In₃NiMg₃Ge₂ [P6̄2m, No. 189], (101̄0)-oriented surface, 18.8 Å film by DFT-r2SCAN => surface energy 0.63 J/m2
Mo₃Zr₉Hf₃C₁₄F [Cm, No. 8] by DFT-r2SCAN => density of states within about 0.4 eV of the Fermi level 0.256 states/eV per atom
AlInSe₂ [P1̄, No. 2], (010)-oriented surface, 5.0 Å film by DFT-HSE06 => ionization potential 5.59 eV
Co₄WNb [P3̄m1, No. 164], W_Nb⁰, 36-atom cell, from the pure elements by DFT-HSE06 (remark: doubtful: it includes the strain energy of another functional's geometry) => formation energy 0.71 eV
bcc iron [Im3̄m, No. 229], (110)-oriented surface, 7.9 Å film by DFT (LDA) => work function 5.27 eV [measured: work function 5.05 eV (bcc, single crystal, (110) face)]
CrBa₂O₃F [P4/nmm, No. 129] by r2SCAN+rVV10 => largest spin moment on one atom 2.450 μB
CuAg₇ [P4/mmm, No. 123] by PET-OMAD-S (machine-learned potential) => volume 16.0 Å³/atom
Al₂Ni₃PdZr₂ [P3m1, No. 156], Ni_Al⁰ (next to 6 Ni), 32-atom cell by optB88-vdW => density of states within about 0.4 eV of the Fermi level 0.652 states/eV per atom